DFT results

| compound | case | method | remark | e²Qq/h of ¹¹⁵In [MHz] | asymmetry parameter η | net unpaired spin inside the atomic Voronoi polyhedron [electrons] | s-orbital spin population in the atom's PAW sphere [electrons] | N$_{p}$↑ − N$_{p}$↓ in the atom's PAW sphere [electrons] | d-orbital spin population in the atom's PAW sphere [electrons] |
|---|---|---|---|---|---|---|---|---|---|
| bixbyite indium(III) oxide | Ga–Mg defect pair (Ga$_\text{In}$–Mg$_\text{In}$), charge 0, spin 1/2, on the In site with 6 O at a mean 2.18 Å and the In site with 6 O at a mean 2.19 Å, about C1 symmetry, nucleus: In with 6 O at 2.11 to 2.33 Å, 2.33 Å from the atom with the most spin | HSE06 | a lower, rearranged state exists | 195 | 0.63 | -0.005 | -0.002 | -0.004 | -0.001 |